PET-MAD-S 1.6 (machine-learned potential) predicts that Mg2GaSbN4 in #26 has a bulk modulus of 132 GPa.
PET-OMat-S (machine-learned potential) predicts that FeCoSn in #156 has an elastic constant C44 of 49.03 GPa, a Poisson's ratio (Hill average) of 0.331, a longitudinal speed of sound in a polycrystal of 4.798 km/s, a transverse speed of sound in a polycrystal of 2.413 km/s and an elastic Debye temperature of 333.3 K.